Calculated properties

Crystal & Symmetry & System & Method & Remark & Result \\
\hline
Ge$_{2}$In$_{3}$RuY$_{3}$(10-10) & No. 189 & 12.5-Å-thick slab & DFT (PBEsol) & - & mean density of states in a window of roughly ±0.2 eV centred on E$_{F}$ 0.596 states/eV per atom \\
Al$_{2}$Sn$_{2}$Sr$_{3}$(100) & No. 71 & 6.7-Å-thick slab & hybrid DFT (HSE06) & - & mean density of states in a window of roughly ±0.2 eV centred on E$_{F}$ 0.638 states/eV per atom \\
FeSn$_{4}$(101) & No. 124 & 4.2-Å-thick slab & hybrid DFT (HSE06) & - & mean density of states in a window of roughly ±0.2 eV centred on E$_{F}$ 0.369 states/eV per atom; spin polarization near E$_{F}$ 9.27 %; highest spin moment of any atom 2.789 μ_B \\
CSb$_{2}$Ta$_{2}$ & No. 166 & atomically thin sheet, thickness of 2 layers & rVV10 & - & mean density of states in a window of roughly ±0.2 eV centred on E$_{F}$ 0.436 states/eV per atom \\
AgLaMgY(110) & No. 99 & 10.6-Å-thick slab & DFT (r2SCAN) & - & mean density of states in a window of roughly ±0.2 eV centred on E$_{F}$ 0.988 states/eV per atom \\
ordered Sr$_{0.5}$Ca$_{1.5}$Zn(110) & No. 99 & 5.3-Å-thick slab & DFT (PBEsol) & doubtful & mean density of states in a window of roughly ±0.2 eV centred on E$_{F}$ 1.109 states/eV per atom \\
Hf4Ru3Ir & I4/mmm & (100) surface, 9.1 Å film & DFT (r2SCAN) & - & mean density of states in a window of roughly ±0.2 eV centred on E$_{F}$ 0.514 states/eV per atom \\
Sc3Zn4Si2 & P-62m & (10-10) surface, 5.6 Å film & HISS & - & mean density of states in a window of roughly ±0.2 eV centred on E$_{F}$ 0.318 states/eV per atom \\
Mo$_{2}$Se$_{5}$TeV & No. 8 & atomically thin sheet, thickness of 2 layers & r2SCAN+D3(BJ) & - & mean density of states in a window of roughly ±0.2 eV centred on E$_{F}$ 0.123 states/eV per atom; spin polarization near E$_{F}$ -23.09 %; highest spin moment of any atom 0.912 μ_B \\
Au$_{4}$Bi$_{3}$Sn$_{2}$(001) & No. 12 & 8.1-Å-thick slab & DFT (r2SCAN) & doubtful & mean density of states in a window of roughly ±0.2 eV centred on E$_{F}$ 0.388 states/eV per atom \\
WPd5Cu4 & P4/mmm & - & HISS & - & mean density of states in a window of roughly ±0.2 eV centred on E$_{F}$ 0.333 states/eV per atom \\
Cr$_{5}$Ir(110) & No. 123 & 8.0-Å-thick slab & DFT (PBEsol) & doubtful & mean density of states in a window of roughly ±0.2 eV centred on E$_{F}$ 1.188 states/eV per atom; spin polarization near E$_{F}$ 19.60 %; highest spin moment of any atom 1.595 μ_B \\